Na–Lu pair (neutral atoms, isolated), collision treated classically, repulsive wall only, lowest state found, as a function of relative translational energy / scalar-relativistic LDA (remark: not checked against measurements) / σm at 100 eV 3.51 Å² / σm at 300 eV 2.03 Å² / σm at 1000 eV 1.06 Å² / σm at 3000 eV 0.529 Å²
Mo–La pair (neutral atoms, isolated), collision treated classically, repulsive wall only, lowest state found, as a function of relative translational energy / scalar-relativistic LDA (remark: not checked against measurements) / σm at 100 eV 5.11 Å² / σm at 300 eV 3.41 Å² / σm at 1000 eV 1.93 Å² / σm at 3000 eV 1.05 Å²
Si–Ni pair (neutral atoms, isolated), collision treated classically, repulsive wall only, lowest state found, as a function of relative translational energy / scalar-relativistic CCSD(T) (remark: not checked against measurements; less sure, as one determinant describes the pair poorly) / σm at 100 eV 2.80 Å² / σm at 300 eV 1.73 Å² / σm at 1000 eV 0.863 Å² / σm at 3000 eV 0.400 Å²
O–Au pair (neutral atoms, isolated), collision treated classically, repulsive wall only, lowest state found, as a function of relative translational energy / scalar-relativistic Hartree-Fock (remark: not checked against measurements) / σm at 100 eV 3.04 Å² / σm at 300 eV 1.85 Å² / σm at 1000 eV 0.971 Å² / σm at 3000 eV 0.473 Å²